First-principles data

Ga2TeSe4 in C2/m, monoclinic / HSE06+D3(BJ) (remark: doubtful: the cell and its end members may not have kept one structure) / energy of mixing ΔE_mix (reference states: Ga2Se5 and Ga2Te5, both in space group C2/m) -72.38 meV atom⁻¹